First-principles data

Within r2SCAN, eta-Sn₄Au (Ccce) ((001) biaxial strain, ε = +2%) is found to have a longest distance from Sn to its first shell of neighbours of 3.105 Å and a strain normal to the (001) plane of -1.911 %. Within MACE-MPA-0 (machine-learned potential), Pb₃SrTa₂Se₉ (lead strontium tantalum selenide) (P3̄m1) is found to have a lowest optical phonon at the zone centre (negative if imaginary) of -81.47 cm⁻¹. Within r2SCAN, B2 YMg (Pm3̄m) (remark: without LO-TO splitting) is found to have a highest zone-center phonon frequency of 230 cm⁻¹. Within PBEsol, BaCaTi₂O₆ (barium calcium titanium oxide) (Amm2) ((010) biaxial strain, ε = -1.5%) is found to have a calculated smallest direct gap of 2.419 eV. Within PBEsol, Li₃SbS₄ (I4/mmm) is found to have a calculated band gap of 0.00 eV. VMg₂PN₄ (Fmm2) was studied in MACE-MPA-0 (machine-learned potential), where its formation energy equals -0.80 eV per atom. Within r²SCAN+SOC, the Yb-Mn-In compound YbMnIn₅ (P4/mmm) (remark: 4f levels left out) is found to have a calculated band gap of 0.00 eV. AgNaBeSiSe₄ (I4̄) (I4̄ configuration, 33% heteroatomic pairs) was studied in HSE06, where its calculated band gap equals 1.67 eV.